When the (110) surface of Al4Sb3As (space group P-43m) is calculated with HSE06, as a correction to r2SCAN+rVV10, the HSE06 depth of the valence band maximum below the vacuum level is 5.27 eV and the hybrid-functional (HSE06) electron affinity at the most stable facet is 3.75 eV.
When MnFeCoGe (space group F-43m) is calculated with r2SCAN, the enthalpy of formation is -0.08 eV/atom.